Computed values

Formula & Case & Method & Remark & Result \\
\hline
Si(100)-(2×1):Cl with Cl–Si–Si–Cl dimers & Hf atom (in HfI3; bonded to 3 I, and to Cl of the surface) of reacted HfI4 (split into ClHfI3 (with Cl from the slab, with no bond to the surface) and I (on Si)), coverage 0.85 per nm² & HSE06 ΔSCF on r2SCAN+rVV10 geometries & not checked against measurements; other products may be lower; less sure for a transition metal in a compound & Hf 4f7/2 binding energy shift relative to Hf bonded to 4 I in gas-phase HfI4 -0.74 eV \\
hydroxylated α-cristobalite SiO2(101) (single silanols, 4.9 OH/nm²) & Hf atom (in C10H12HfLaO3; bonded to 3 O, and to 2 O of the surface) of the adsorbed product of the step Hf-O-H* + LaCp3 → Hf-O-La(C5H5)2* + CpH (earlier: HfCl4 binds at O-H and loses Cl as HCl, then H2O replaces the grafted group's Cl with OH, releasing HCl (three times)), coverage 0.61 per nm² & HSE06 ΔSCF on r2SCAN+rVV10 geometries & not checked against measurements; the product may have lower forms; less sure, as electrons probably drifted into a level that the hole pulls down; less sure for a transition metal in a compound & Hf 4f7/2 binding energy shift relative to Hf bonded to 4 Cl in gas-phase HfCl4 -1.79 eV \\
surface-fluorinated (-111)-oriented monoclinic HfO2 (fluorine areal density 18.3 nm⁻²) & Hf atom (bonded to 4 Cl, and to 2 F of the surface) of intact adsorbed HfCl4, coverage 0.76 per nm² & r2SCAN ΔSCF on r2SCAN+rVV10 geometries & its lab check passed, but had no case like this; the surface is metastable, as it has a lower form; partly dissociated, with a bond stretched by over 18%; a bond of the surface opens; less sure for a transition metal in a compound & Hf 4f7/2 binding energy shift relative to the substrate peak -0.14 eV; ΔBE_initial(Hf 4f7/2) vs. substrate peak -0.51 eV; core-hole screening contribution to the Hf 4f7/2 BE shift relative to the substrate signal 0.37 eV \\
β-Si3N4(0001) termination carrying 6.0 OH + 6.0 NH per nm² & Hf atom (bonded to 4 Cl, and to O of the surface) of intact adsorbed HfCl4, coverage 0.67 per nm² & PBEsol ΔSCF on r2SCAN+rVV10 geometries & not checked against measurements; the surface is metastable, as it has a lower form; a bond of the surface opens; less sure for a transition metal in a compound & Hf 4f7/2 binding energy shift relative to Hf bonded to 4 Cl in gas-phase HfCl4 -1.40 eV \\